At the DFT (LDA) level, V2H (space group C222) (remark: doubtful: it includes the strain energy of another functional's geometry) shows a heat of formation of -0.2 eV atom⁻¹.